DFT results

Ta on Ga's site in zinc-blende GaSb in F-43m was studied in hybrid DFT (HSE06), where its nearest-neighbour Ta–Sb distance, charge state 0 equals 2.69 Å and its distance of the Ta atom from the lattice site, charge 0 equals 0.06 Å.